Pd₂AuGa (P4₂/mmc) by DFT (PBEsol) → near-Fermi-level density of states (DOS, window half-width ≈ 0.4 eV) 0.322 states/eV per atom
C15 TiCo₂ (Fd-3m) by DFT (PBEsol) → bulk modulus K 230 GPa